DFT results

Within PBEsol, Cl on the Ru site at the coincidence interface between RuAl(110) and N-terminated TiN(111) (solute coverage 1 atom per 1.64 nm², 13:21 coincidence cell, 11.3° rotation, TiN strained 1.7% and -1.2%) (remark: the same calculation in r2SCAN missed its lab check; an idealized interface, with no sites tried inside the TiN) is found to have a solute-induced change in the work of separation per solute atom in the Rice-Wang model, solute on the RuAl side after fracture (negative = embrittling) of -2.47 eV. near-interface Si dangling bond (back bonds: 2 Si, 1 O) in HfSiO4 on Si(001) (0.6 Å into the Si from interface 2, the lower (001) face of Si against HfSiO4, total charge 0, reaction: Si• + HF → Si-F + H) was studied in r2SCAN (remark: one path at one site in one model; the released atom ends up bonded, not free; not checked against measurements), where its initial-state energy relative to the isolated neutral dangling bond and gas-phase HF equals -0.34 eV, its apparent activation energy relative to the separated neutral dangling bond and gas-phase HF equals 0.83 eV, its FS energy referenced to the separated reactants, neutral dangling bond and gas-phase HF equals -1.06 eV and its reaction energy from isolated reactants to isolated products equals -0.09 eV. Within r²SCAN+rVV10, the band of the umbrella of GeH3 bonded to Si (one mode per cell) at the reacting site after the step GeH4(g) → GeH3* + H* (at the two atoms of one dimer (bare Si and bare Si)) on clean Si0.5Ge0.5(001)-2×1 (2.5 nm² surface cell) (remark: the product may have lower forms) is found to have a ν̃_harm of 773 cm⁻¹ and a harmonic wavenumber ν̃ of the deuterated analogue (D instead of H) of 555 cm⁻¹. Within HSE06 (partly with r²SCAN force constants) + T-matrix and Boltzmann transport, a Be atom occupying a Ga lattice site in zinc indium gallium oxide ZnInGaO4 (#160) (modeled as ordered, 1 x 10^20 defects per cm^3 of charge -1, ignoring phonon scattering by free carriers, mean over all directions) (remark: the same calculation in r2SCAN missed its lab check on dopants that give free carriers; the real, disordered material conducts heat much less well) is found to have a phonon thermal conductivity at 300 K with the defect's mass mismatch but unchanged force constants of 24.6 W/(m·K). Within LAK + a wind-force scattering model, the jump of one host Al atom into a neighboring Al vacancy in Al3Ni (Pnma) (2.78 Å jump with fractional vector 0.16, 0.19, 0.45, from the 4c Al site to the 8d Al site) (remark: the same calculation in r2SCAN missed its lab check; its sign is often wrong in transition metals) is found to have a wind effective valence times resistivity, K, with the current parallel to the atomic jump (negative sign for a wind force along the electron flow) of -152 micro-ohm cm. a free-standing rutile (P42/mnm) SnO2(100) slab with 6 cation layers (2 by 1 cell, each surface having taken up 2 HCl for every 30 Å²) was studied in r²SCAN+rVV10 (remark: not checked against measurements), where its mean interplanar spacing of cation planes 1 and 2 over both film surfaces, indexed from each surface inwards equals 2.386 Å, its mean interplanar spacing of cation planes 2 and 3 over both film surfaces, indexed from each surface inwards equals 2.379 Å and its mean interplanar spacing of cation planes 3 and 4 over both film surfaces, indexed from each surface inwards equals 2.378 Å. Within rev-vdW-DF2, adsorbed HCp on the (110) surface of CoSi2 terminated by both cobalt and silicon (remark: this method missed its lab check on binding energies) is found to have a harmonic Gibbs free energy of adsorption at 10 Pa and 200 °C of -0.15 eV, a harmonic Gibbs free energy of adsorption at 10 Pa and 300 °C of 0.14 eV and a harmonic Gibbs free energy of adsorption at 10 Pa and 400 °C of 0.43 eV. a short-circuited Mo(110)/Hf0.5Zr0.5O2(001)/Mo(110) capacitor with a polar Pca2_1 film (8 cation planes thick, ordered alloy, bcc Mo strained to fit the film, abrupt single-domain model, polarization counted from cubic fluorite, with 1 O added for each outermost cation at its top interface, polarized toward the top interface) was studied in HSE06 band edges on the r²SCAN+rVV10 line-up (remark: this method missed its lab check), where its electron SBH at the interface on the tail side of the polarization vector equals 1.99 eV, its electron injection barrier at the electrode to which the polarization points equals 1.97 eV, its p-type SBH (polarization away from the interface) equals 3.78 eV and its hole barrier height for polarization directed toward the interface equals 3.80 eV. A C atom (bonded to 2 H, O and C) of intact adsorbed EtOH on Ir(111) slab with a p(2×2) array of O adatoms in threefold fcc positions (¼ monolayer) (adsorbed at a surface density of 0.98 × 10¹⁴ per cm²) was studied in PBEsol ΔSCF on r²SCAN+rVV10 geometries, where its BE(C 1s) relative to the Fermi edge with single-line experimental calibration equals 285.99 eV. The reaction O-SiMe3* + InMe3 → O-InMe2* + SiMe4 (inhibitor's displacement; following O-H* + SiMe3(NMe2) → O-SiMe3* + HNMe2; the grafted Si is bonded to one O of the surface) on OH-terminated α-cristobalite SiO2(101), 4.9 single SiOH/nm² (1.63 nm² supercell) was studied in r²SCAN+rVV10, where its r(In-O), bond formed, in the product geometry equals 2.12 Å. Within LDA, rutile TiO2 with 1 Ti replaced by Ge in a supercell of 8 formula units ((101) film commensurately strained to IrO2, P-1 symmetry, axes in the ideal rutile setting, single-domain response at constant strain and 0 K) (remark: the same calculation in r2SCAN+rVV10 missed its lab check; undoped rutile TiO2 comes out much too soft) is found to have a min. principal dielectric constant (static) of 107, a median eigenvalue of the static permittivity tensor εs of 143 and a static dielectric constant εs (largest principal component) of 158. gaseous Al(SMe)3 was studied in PBE0-D3(BJ), where its permanent dipole moment equals 0.01 D, its HOMO eigenvalue equals -6.98 eV, its computed ΔE_HOMO-LUMO equals 6.33 eV, its zero-point correction equals 310.5 kJ/mol, its S°(298 K) equals 460 J/(mol K) and its harmonic IR peak position of the most intense band equals 575 cm⁻¹.